DFT results

crystal  symmetry  system  theory  result
TaMnAl₂  P4/mmm  -  PBEsol  K0 154 GPa
In₄Ga₂Se₅S  P3m1  -1.2% uniaxial strain along [1-100]  r2SCAN+D3(BJ)  directionally averaged hole effective mass (harmonic mean) 0.275 m_e; ΔE vs. the undeformed cell 0.915 meV per atom; applied uniaxial stress (σ > 0 for tension) -0.847 GPa
FePd₅  R32  -  PBEsol+DMFT  maximum PM-phase persistent d-shell moment 3.103 μ_B; maximum equal-time d-shell moment 3.191 μ_B
Ta2WSi2C5  P3m1  -  PET-OMat-S (machine-learned potential)  K0 203 GPa
CdGa₂SiAs₄  I-42m  -  TPSSh  calculated band gap 1.05 eV
Fe3Co4Pt3  P3m1  -  MACE-MPA-0 (machine-learned potential)  formation energy 0.03 eV atom⁻¹
ZrPtS₃Se  Pm  -  SCAN+rVV10  formation energy -1.09 eV atom⁻¹
Ni₈B₃C  P422  -  PBEsol  calculated band gap 0.00 eV
W4Mo3  R-3m  -1.2% biaxial strain in the (0001) plane  EAM (force field)  atomic volume 15.7 Å³/atom
Ba2ZrS2Te2  I4/mmm  -3% uniaxial strain along [001]  HSE06  calculated band gap 0.54 eV
IrMn  P4/mmm  -  rVV10  magnetization M 0.00 μB/atom
ScHfFeGe₂  C2/m  -  r2SCAN+rVV10  N(E) within ~0.2 eV of EF 0.619 states/eV per atom
Ca3YNP2  Immm  -0.75% uniaxial strain along [001]  PBEsol  directionally averaged hole effective mass (harmonic mean) 0.251 m_e; ΔE vs. the undeformed cell 0.568 meV per atom; applied uniaxial stress (σ > 0 for tension) -1.048 GPa
PdNi₂InSb  P3m1  -  HSE06  atomic volume 16.3 Å³/atom
C₁₀H₁₂N₄O₅Te  P1  -  r2SCAN+D3(BJ)  atomic volume 9.5 Å³/atom
Pb₃SnS₃Se  R3m  -  r2SCAN  formation energy -0.60 eV atom⁻¹